Calculated properties

We ran PBEsol ΔSCF on r²SCAN+rVV10 geometries on a C atom (in a molecule with no bond to the surface; bonded to 3 H and C; one of 6 alike) of intact adsorbed 2,2,6,6-tetramethyl-3,5-heptanedione (enol) on (101) face of alpha-cristobalite SiO2 carrying 4.9 hydroxyls per square nanometre as single silanols (at a coverage of 0.61/nm²) (remark: not checked against measurements) and found that its core-level C 1s binding-energy shift (relative to C bonded to 3 H and C in gaseous Hthd, 1.54 Å from its heavy neighbour) is -0.20 eV.